DFT results

ωB97M-V/SMD//B3LYP-D4 with no outer waters run on [Zr(P2O7)(H2O)6] in aqueous solution, square antiprismatic, singlet, ligand bound by 2 phosphoryl O; ligand, in any protonation state: pyrophosphate finished: IAO-derived charge on the zirconium atom = 1.79 e, total IAO charge on coordinated P2O7 = -2.82 e, mean IAO partial charge on the H₂O ligands = 0.17 e, intrinsic atomic orbital (IAO) charge of the most positive hydrogen = 0.443 e